Calculated properties

amorphous In-Zn-O with In:Zn = 2:1, O atom (bonded to 4 In; 3.51 Å from the defect) at an O vacancy holding two H (charge +2; as one H on metal and a hydroxyl; the missing O was bonded to 4 In; nearest metals In at 1.9 Å, In at 2.4 Å, In at 2.5 Å, In at 2.9 Å and Zn at 3.5 Å); LAK on r²SCAN geometries (remark: such values missed their lab check; a learned potential made the glass; the sign means little, as η is near 1); ¹⁷O quadrupole coupling constant (C_Q) -2.51 MHz
reaction Rh(CH2CHCHCH2)(Cp)* → Rh(Cp)* + CH2CHCHCH2* on Rh(211) precovered with 11.2 H per nm², slab cell with a surface area of 1.78 nm²; optB88-vdW//rev-vdW-DF2 (remark: the same calculation in rev-vdW-DF2 missed its lab check on clean surfaces' barriers; it binds differently on the clean surface); ΔE$_{TS}$ relative to the clean surface (gas-phase reference for both) 1.11 eV
Re_5 on clean monoclinic HfO$_2$($\bar{1}$11), lowest-lying isomer found, unreacted with the support; GGA-PBEsol (remark: the same calculation in r2SCAN+rVV10 missed its lab check); formation energy per atom with respect to bulk metal 2.85 eV; average binding energy per atom of the supported cluster, free-atom reference (positive = bound) 5.93 eV
zinc-blende AlAs (space group F-43m), C on As's site next to Si on Al's site, charge 0, C3v symmetry, local vibrational mode: the 2nd highest of 5 found about its light atoms, 2-fold degenerate; r²SCAN (remark: further local modes may be missing); harmonic vibrational frequency shift on substituting ³⁰Si for the defect's ²⁸Si -0.5 1/cm; ¹²C→¹³C isotope shift of the harmonic frequency for the defect's C atom -18.3 1/cm